formula	space group	case	theory	density of states within about 0.4 eV of the Fermi level [states/eV per atom]
tetragonal Ta₄Al₅	I4/mmm, tetragonal	neutral Hᵢ center, 27-atom supercell	DFT-r2SCAN	0.381